DFT results

Ge at the Σ11 (113)[11̄0] symmetric tilt grain boundary of fcc Ir, one solute atom per 0.86 nm² / r²SCAN (remark: not checked against measurements) / surface segregation energy from a substitutional site in bulk Ir, solute left at its as-cleaved site (negative if bound): -2.09 eV
Mn at the Ir(111)/TaN(0001) coincidence interface with N-terminated WC-type TaN, one solute atom per 1.02 nm², matched at 16:13 surface cells, rotated by 13.9°, TaN strained by 2.7% and 2.7% / r²SCAN (remark: not checked against measurements; an idealized interface, with no sites tried inside the TaN; the fracture surfaces are metastable) / free-surface segregation energy of a solute from a substitutional site in bulk Ir to the Ir fracture surface (negative if bound): -1.68 eV
Mn-doped Ir(111)/bilayer graphene coincidence interface, one solute atom per 0.83 nm², matched at 13:16 surface cells, rotated by 13.9°, graphene strained by -0.5% and -0.5% / r2SCAN+rVV10 (remark: not checked against measurements; an idealized interface, with no sites tried inside the graphene) / free-surface segregation energy of a solute from a substitutional site in bulk Ir to the Ir fracture surface (negative if bound): -0.36 eV